the reaction Si2H6* → SiH3SiH2* + H* on Ru(10-15) precovered with 5.9 Si per nm², 1.35 nm² cell
functional: harmonic transition-state theory on optB88-vdW//rev-vdW-DF2
remark: the same calculation in rev-vdW-DF2 missed its lab check on clean surfaces' barriers; an adsorbate has partly split
log10 of the backward rate constant in site⁻¹ s⁻¹ at 300 °C and unit coverages: 5.0

O3* → O2* + O* on Rh(111) precovered with 9.9 CO/nm², 1.01 nm² surface supercell
functional: harmonic transition-state theory on RPBE//rev-vdW-DF2
log10 of the backward rate constant in site⁻¹ s⁻¹ at 300 °C and unit coverages: -1.7
decadic logarithm of the reactive sticking coefficient at 300 °C in the absence of blocking by the layer: 0.0

SiH2I2* → SiH2I* + I* step on Si-terminated CoSi2(111) at a PF3 precoverage of 1.8 nm⁻², 1.12 nm² surface supercell
functional: harmonic transition-state theory on RPBE//rev-vdW-DF2
log10 of the backward rate constant in site⁻¹ s⁻¹ at 300 °C and unit coverages: -0.4

elementary step SiH3Cl* → SiH3* + Cl* on NiSi(111) (Ni/Si termination) precovered with 1.9 cyclopentadienyl (Cp) per nm², 1.54 nm² surface supercell
functional: harmonic transition-state theory on optB88-vdW//rev-vdW-DF2
remark: the same calculation in rev-vdW-DF2 missed its lab check on clean surfaces' barriers
log10 of the backward rate constant in site⁻¹ s⁻¹ at 300 °C and unit coverages: -3.1
decadic logarithm of the reactive sticking coefficient at 300 °C in the absence of blocking by the layer: -1.7

reaction Ir(EtCp)(cod)* + O* → Ir(cyclo[C(CHCH3)CHCHCHCH])(cod)* + OH* on Ir(111), cod: 1,5-cyclooctadiene
functional: harmonic transition-state theory on rev-vdW-DF2
remark: this method missed its lab check on barriers; an adsorbate's ring lies on the surface, and has nearly left its metal
log10 of the backward rate constant in site⁻¹ s⁻¹ at 300 °C and unit coverages: -18.4

reaction Ru(tmm)(CO)3* → Ru(CH2C(CH)CH2)(CO)3* + H* on Al/Ru-terminated RuAl(110), tmm: trimethylenemethane
functional: harmonic transition-state theory on RPBE//rev-vdW-DF2
remark: a ligand is bound by another atom than usual
log10 of the backward rate constant in site⁻¹ s⁻¹ at 300 °C and unit coverages: 1.3

H loss from AlH(CH3)2* to give Al(CH3)2* and H* on the Al-terminated (110) facet of Al3Ta already carrying 17.9 Ta adatoms per nm², 1.4 nm² surface supercell
functional: harmonic transition-state theory on r²SCAN+rVV10//rev-vdW-DF2
remark: the same calculation in rev-vdW-DF2 missed its lab check on clean surfaces' barriers
log10 of the backward rate constant in site⁻¹ s⁻¹ at 300 °C and unit coverages: 5.1
log10 of the reaction probability per incident gas molecule at 300 °C: 0.0

reaction Zr(Cp)* + H* → Zr* + CpH* on Al-terminated D023-ZrAl3(110)
functional: harmonic transition-state theory on optB88-vdW//rev-vdW-DF2
remark: the same calculation in rev-vdW-DF2 missed its lab check on barriers; only an estimate, as no saddle converged
log10 of the backward rate constant in site⁻¹ s⁻¹ at 300 °C and unit coverages: 2.2